First-principles data

Compound; Symmetry; Theory; Result
BAM (aluminum magnesium boride); -; DFT (r2SCAN); "stiffness matrix element C11 528 GPa; stiffness matrix element C12 47.4 GPa; stiffness matrix element C13 98.0 GPa; stiffness matrix element C22 479 GPa; stiffness matrix element C23 49.1 GPa; stiffness matrix element C33 480 GPa"
C8H6O2N2S4; P-1; r2SCAN+rVV10; "stiffness matrix element C24 -2.0 GPa; stiffness matrix element C25 1.2 GPa; stiffness matrix element C26 -6.4 GPa; stiffness matrix element C34 -7.6 GPa; stiffness matrix element C35 -11.8 GPa; stiffness matrix element C36 5.2 GPa"
Cs2ZrTe3; Cmcm, orthorhombic; r2SCAN+rVV10; "stiffness matrix element C44 11.0 GPa; stiffness matrix element C55 1.6 GPa; stiffness matrix element C66 1.9 GPa"
GeNb2O6; Cc, monoclinic; DFT (r2SCAN); "stiffness matrix element C44 82.2 GPa; stiffness matrix element C55 53.6 GPa; stiffness matrix element C66 57.6 GPa; stiffness matrix element C15 14.0 GPa; stiffness matrix element C25 8.5 GPa; stiffness matrix element C35 19.3 GPa"